Within transition-state theory on optB88-vdW//r²SCAN+rVV10, the reaction O-H* + HfCl4 → O-HfCl3* + HCl at a full inhibitor layer of butanethiol (bound by BuSH + NH2* → C4H9S* + NH3; 3.8 per nm²), less one molecule per cell, on aminated m-HfO2(001) slab carrying bridge-bonded NH2 (3.8 nm⁻²) and bridge-bonded OH (3.8 nm⁻²) (1.06 nm² cell, gas at 10 Pa) (remark: not checked against measurements; no saddle was found; the products lie above the transition state; the slab has a lower form; with estimated vibrations) is found to have a log10(net TOF / s⁻¹) at 150 °C, without competing reactions of -2.8, a log10(net TOF / s⁻¹) at 250 °C, without competing reactions of 0.9 and a log10(net TOF / s⁻¹) at 350 °C, without competing reactions of 3.3.

Within transition-state theory on optB88-vdW//r²SCAN+rVV10, the reaction OMe* + MoOCl4 → Cl* + MoOCl3(OMe) on (101) surface of α-cristobalite SiO2 at a coverage of 4.9 OCH3 nm⁻² (1.63 nm² cell, gas at 10 Pa) (remark: r2SCAN+rVV10 missed its lab check on sticking probabilities) is found to have a log10(net TOF / s⁻¹) at 150 °C, without competing reactions of -9.0, a log10(net TOF / s⁻¹) at 250 °C, without competing reactions of -7.6, a log10(net TOF / s⁻¹) at 350 °C, without competing reactions of -6.6 and a log10(net TOF / s⁻¹) at 450 °C, without competing reactions of -5.9.

Within transition-state theory on optB88-vdW//r²SCAN+rVV10, the reaction [C4H10Si]H* + HfCl4 → [C4H10Si]HfCl3* + HCl at a full inhibitor layer of butylsilane (bound by SiH3(nBu) → SiC4H11* + ½ H2; 4.7 per nm²), less one molecule per cell, on clean (110) facet of W (1.48 nm² cell, gas at 10 Pa) (remark: not checked against measurements; from a constrained structure, not a true saddle; the reference layer relaxed to a lower form; the top may be a constrained point on the way into the layer; with estimated vibrations) is found to have a log10(net TOF / s⁻¹) at 150 °C, without competing reactions of 0.9, a log10(net TOF / s⁻¹) at 250 °C, without competing reactions of 0.8 and a log10(net TOF / s⁻¹) at 350 °C, without competing reactions of 0.6.

The reaction O-[C6H11]* + Hf(NMe2)4 → O-Hf(NMe2)3* + [C6H11]NMe2 (Hf(NMe2)4 = tetrakis(dimethylamido)hafnium) at a full inhibitor layer of 3-hexyne (bound by hexyne + H* → C6H11*; 3.1 per nm²), less one molecule per cell, on TiN(111), with a full layer of O in the places of the next N, and H on one O in three (1.62 nm² cell, gas at 10 Pa) was studied in transition-state theory on r²SCAN+rVV10 (remark: not checked against measurements; a surface atom is drawn up, over an unknown barrier; from a constrained structure, not a true saddle; other bonds change too; the final products' energy is unknown; with estimated vibrations), where its log10(net TOF / s⁻¹) at 150 °C, without competing reactions equals -39.0, its log10(net TOF / s⁻¹) at 250 °C, without competing reactions equals -32.6 and its log10(net TOF / s⁻¹) at 350 °C, without competing reactions equals -28.2.